DFT results

When VRuCoAl [P4mm] is calculated with DFT-LDA, the density of states within about 0.2 eV of the Fermi energy is 1.074 states/eV per atom, the average band velocity magnitude at E<sub>F</sub> is 1.874 10⁵ m/s and the largest local spin magnetic moment μ<sub>spin</sub> is 0.000 Bohr magnetons.
When Zr<sub>3</sub>Au<sub>2</sub> [I4/mmm] is calculated with r²SCAN, the density of states within about 0.2 eV of the Fermi energy is 0.989 states/eV per atom, the Hill shear modulus is 51.73 GPa, the isotropic Young's modulus in the Voigt–Reuss–Hill (VRH) scheme is 135.5 GPa, the elastic stiffness constant C<sub>11</sub> is 167.3 GPa, the elastic stiffness constant C<sub>12</sub> is 95.79 GPa and the elastic stiffness constant C<sub>13</sub> is 95.94 GPa.